First-principles data

DFT (PBEsol) gives ordered Mg0.5Cd0.5Se (Amm2, no. 38) a hole conductivity effective mass (directional harmonic mean) of 0.622 m₀, a Voigt–Reuss–Hill shear modulus of 9.97 GPa, an E_VRH of 26.45 GPa, a Hill-averaged Poisson ratio of 0.326 and a polycrystalline longitudinal sound velocity of 2.982 km/s. r2SCAN meta-GGA gives ordered Sr0.5Ca0.5O2 (C2, no. 5) a hole conductivity effective mass (directional harmonic mean) of 1.586 m₀, a Voigt–Reuss–Hill shear modulus of 39.09 GPa, an E_VRH of 101.9 GPa, a Hill-averaged Poisson ratio of 0.304 and a polycrystalline longitudinal sound velocity of 6.038 km/s. r2SCAN+rVV10 predicts that C7H6P2 (P21) (remark: doubtful) has a hole conductivity effective mass (directional harmonic mean) of 3.937 m₀. r2SCAN meta-GGA gives α-P2Zn3 (P42/nmc, no. 137) (20 GPa) a hole conductivity effective mass (directional harmonic mean) of 0.252 m₀. DFT-LDA gives HfPdPb (F-43m) a hole conductivity effective mass (directional harmonic mean) of 0.429 m₀, a Voigt–Reuss–Hill shear modulus of 56.75 GPa, an E_VRH of 149.6 GPa, a C11 of 199.6 GPa and a C12 of 106.0 GPa. BEEF-vdW gives SbSc3Se2Te4 (Pm, no. 6) a hole conductivity effective mass (directional harmonic mean) of 0.704 m₀ and a median energy of optical transitions of 2.919 eV. rVV10 predicts that C4H5N2O3P (P21/c, no. 14) (1 GPa) (remark: doubtful) has a hole conductivity effective mass (directional harmonic mean) of 2.211 m₀. DFT (PBEsol) gives BrN3Pb (P21/m, no. 11) a hole conductivity effective mass (directional harmonic mean) of 1.238 m₀, a Voigt–Reuss–Hill shear modulus of 19.55 GPa, an E_VRH of 51.18 GPa, a median energy of optical transitions of 4.933 eV and a Hill-averaged Poisson ratio of 0.309.